Ni/Cu(100) (single adatom) by transition-state theory on RPBE with r²SCAN+rVV10's prefactor (remark: the same calculation in r2SCAN+rVV10 missed its lab check on barriers) => jump rate per path along the easiest diffusion direction at 25 °C 0.80 s⁻¹, jump rate per path along the easiest diffusion direction at 100 °C 280 s⁻¹, jump rate per path along the easiest diffusion direction at 250 °C 220000 s⁻¹, jump rate per path along the easiest diffusion direction at 400 °C 9e+06 s⁻¹